Simulation summary

Crystal & System & Theory & Remark & Δz of S from the topmost clean-surface atoms (positive outward) [Å] & Closest sulfur–silicon contact distance [Å] & Closest sulfur–titanium contact distance [Å] & net Bader charge of S [e] \\
\hline
Si-terminated C49-TiSi$_{2}$(021) slab with S in a subsurface interstitial position & axes a < c < b, 1.2 S atoms/nm², most stable site 2.37 to 4.73 Å deep & rev-vdW-DF2 & the real surface would probably be partly covered by its own adatoms; metastable, as a structure with a displaced host atom lies over 1 eV lower & -5.37 & 2.08 & 2.25 & -1.40 \\